Calculated properties

1. interstitial F at the (211) twin boundary in θ-CuAl2, one solute per 0.74 nm² of boundary area: r²SCAN (remark: not checked against measurements) Rice-Wang change in the work of separation per solute atom (negative if embrittling) (solute at its most stable site on either fracture surface) -0.94 eV, change in the work of separation per area (solute at its most stable site on either fracture surface) -0.20 J/m², free-surface segregation energy from an interstitial site in bulk CuAl2 (negative if bound) (solute at its most stable site on either fracture surface) -1.40 eV
2. Zn at the Σ5 (210)[001] symmetric tilt grain boundary in fcc Cu, one solute atom per 0.86 nm²: RPBE (remark: only its sign in r2SCAN was checked against measurements) Rice-Wang change in the work of separation per solute atom (negative if embrittling) (solute at its most stable site on either fracture surface) -0.14 eV
3. S segregant at the Σ3 (112)[1$\bar{1}$0] STGB in bcc Mo, one solute per 0.73 nm² of boundary area: r²SCAN (remark: only its sign was checked against measurements) Rice-Wang change in the work of separation per solute atom (negative if embrittling) (solute at its most stable site on either fracture surface) -3.71 eV, change in the work of separation per area (solute at its most stable site on either fracture surface) -0.81 J/m²
4. N dopant in an interstitial position at the Σ5 [001](310) symmetric tilt grain boundary in RhAl of CsCl type, one solute per 0.84 nm² of boundary area: RPBE (remark: not checked against measurements) Rice-Wang change in the work of separation per solute atom (negative if embrittling) (solute at its most stable site on either fracture surface) -0.46 eV
5. H at the Ru(0001)/TiN(111) coincidence interface with N-terminated TiN, one solute atom per 1.01 nm², with TiN strained 0.3% and 0.3% to fit a 16:13 surface-cell match at 13.9° rotation: RPBE (remark: the same calculation in r2SCAN missed its lab check; an idealized interface, with no sites tried inside the TiN) Rice-Wang change in the work of separation per solute atom (negative if embrittling) (solute on the TiN fracture surface) -1.56 eV
6. Cl_Sc at the Σ5 (210)[001] STGB in L1₂ Al$_{3}$Sc, one solute per 1.12 nm² of boundary area: r²SCAN (remark: not checked against measurements) Rice-Wang change in the work of separation per solute atom (negative if embrittling) (solute left where the cleavage finds it) -2.51 eV, change in the work of separation per area (solute left where the cleavage finds it) -0.36 J/m², free-surface segregation energy from a substitutional site in bulk Al3Sc (negative if bound) (solute left where the cleavage finds it) -3.83 eV
7. Cu segregant at the Ta-terminated Rh(111)/WC-type TaN(0001) coincidence interface, one solute atom per 1.00 nm², with TaN strained 1.5% and 1.5% to fit a 16:13 surface-cell match at 13.9° rotation: PBEsol (remark: the same calculation in r2SCAN missed its lab check; an idealized interface, with no sites tried inside the TaN; the conductor would break within itself first) Rice-Wang change in the work of separation per solute atom (negative if embrittling) (solute on the TaN fracture surface) -0.24 eV
8. Bi segregant at the N-terminated Cu(111)/WC-type TaN(0001) coincidence interface, one solute atom per 0.66 nm², with TaN strained -0.6% and -0.6% to fit a 4:3 surface-cell match at 30° rotation: RPBE (remark: the same calculation in r2SCAN missed its lab check; an idealized interface, with no sites tried inside the TaN; the fracture surfaces are metastable) Rice-Wang change in the work of separation per solute atom (negative if embrittling) (solute on the TaN fracture surface) -2.03 eV
9. Al substituting for Si at the (112)[1-10] symmetric tilt grain boundary in C11b WSi2, one solute atom per 0.82 nm²: r²SCAN (remark: not checked against measurements) Rice-Wang change in the work of separation per solute atom (negative if embrittling) (solute at its most stable site on either fracture surface) 0.39 eV, change in the work of separation per area (solute at its most stable site on either fracture surface) 0.08 J/m², free-surface segregation energy from a substitutional site in bulk WSi2 (negative if bound) (solute at its most stable site on either fracture surface) 0.29 eV
10. B at the coincidence interface of Ru(0001) with Si-terminated 3C-SiC(111), one solute atom per 0.76 nm², matched at 4:3 surface cells, rotated by 30°, SiC strained by 1.4% and 1.4%: PBEsol (remark: the same calculation in r2SCAN missed its lab check; an idealized interface, with no sites tried inside the SiC; a lower, rearranged form isn't counted) Rice-Wang change in the work of separation per solute atom (negative if embrittling) (solute on the Ru fracture surface) 0.42 eV
11. H at the Ir(111)/TiN(111) coincidence interface with Ti-terminated TiN, one solute atom per 1.02 nm², with TiN strained 0.8% and 0.8% to fit a 16:13 surface-cell match at 13.9° rotation: r²SCAN (remark: this method missed its lab check; an idealized interface, with no sites tried inside the TiN; the conductor would break within itself first) Rice-Wang change in the work of separation per solute atom (negative if embrittling) (solute on the TiN fracture surface) -1.61 eV, change in the work of separation per area (solute on the TiN fracture surface) -0.25 J/m²
12. interstitial O at the coincidence interface of tetragonal MoSi2(110) with Ta-terminated WC-type TaN(0001), one solute atom per 0.71 nm², matched at 4:9 surface cells, rotated by 0.1°, TaN strained by 2.8% and 2.5%: PBEsol (remark: the same calculation in r2SCAN missed its lab check; an idealized interface, with no sites tried inside the TaN; the conductor would break within itself first) Rice-Wang change in the work of separation per solute atom (negative if embrittling) (solute on the MoSi2 fracture surface) -0.40 eV